Simulation summary

Formula; Space group; Theory; Result
La3PdO6; R-3; r2SCAN; "shortest Pd–O distance 2.08 Å; shortest La–O distance 2.40 Å"
monoclinic La5Y2In4; P2/m; r2SCAN; "shortest Y–In distance 3.18 Å; shortest La–Y distance 3.38 Å; shortest La–In distance 3.41 Å"